{"formula": "Ga2Te3", "sg": "Cm", "xc": "r2SCAN+rVV10", "atomic volume [Å³ per atom]": 31}
{"formula": "MnNb3O8", "sg": "Cm", "xc": "r2SCAN+U", "width of the fully spin-polarized energy window below the VBM [eV]": 1.97, "onset of opposite-spin states above the bottom of the conduction band [eV]": 0.07}
{"formula": "monoclinic Pb3HgI6Br2", "sg": "C2/m", "xc": "r2SCAN+rVV10", "minimum mercury–iodine bond distance d_min [Å]": 2.98, "minimum lead–bromine bond distance d_min [Å]": 3.04}
{"formula": "trigonal RbCaPuBr6", "sg": "P-31c", "xc": "r2SCAN+U", "width of the fully spin-polarized energy window below the VBM [eV]": 1.17, "onset of opposite-spin states above the bottom of the conduction band [eV]": 1.71}